Formula & Symmetry & lab value & Functional & Remark & Result \\
\hline
hexagonal Tl3AsO3 & P63 & - & HSE06 & - & mean atomic volume 26 Å³ per atom \\
trigonal Bi4PbTe7 & P-3m1 & band gap 0.2 eV & HSE06 & - & calculated VBM–CBM gap 0.7 eV \\
Na5NiO3Se & Pmc21 & - & r2SCAN & - & maximum atomic magnetic moment μ_max 1.75 μ_B; spontaneous magnetization 0.00 T; energetic preference for ferromagnetism over the lowest-lying alternative ordering -108 meV per magnetic atom \\
hexagonal CoKH3 & P63/mmc & - & r2SCAN & the magnetic order is undecided & total magnetic moment per atom 0.0 μB/atom \\
triclinic WCuO4 & P-1 & density 7.79 g/cm³ (distorted wolframite, single crystal, X-ray density, X-ray diffraction) & r2SCAN & - & D_calc 7.74 g/cc; energy above the convex hull of competing phases 4 meV atom⁻¹; cohesive energy 5.67 eV/atom \\
cubic Zn2Mn & Fd-3m & - & r2SCAN & - & mean atomic volume 14 Å³ per atom \\
cubic Ga2RuLi & Fm-3m & - & rev-vdW-DF2 & - & formation enthalpy -0.3 eV/atom \\
Ba4MgZr3O11 & Amm2 & - & r2SCAN & - & mean atomic volume 16 Å³ per atom \\